According to rigid-ion Morse (force field), Mg2TiSiO6 (No. 146) (uniaxially strained by -3.6% along [0001]) has an energy relative to the unstrained cell of 11.30 meV/atom and a uniaxial stress, positive in tension of -10.19 GPa.